Computed values

When a Mn substitutional on Ga neighboring a Zn substitutional on Ga (Mn(Ga)–Zn(Ga)) in α-GaN (charge -1, spin 2, about Cs symmetry, nucleus: Ga with 4 N at 1.92 to 1.96 Å, 3.16 Å from the atom with the most spin, mean of 2 alike) is calculated with HSE06 hybrid DFT, the CQ(⁶⁹Ga) is -10.7 MHz, the electric field gradient asymmetry parameter is 0.15, the site spin magnetisation (Voronoi-cell integration) is 0.007 electrons, the PAW-sphere s spin population of the atom is 0.002 electrons, the PAW-sphere p spin population of the atom is 0.003 electrons and the atomic d spin population ρd (PAW sphere) is 0.002 electrons.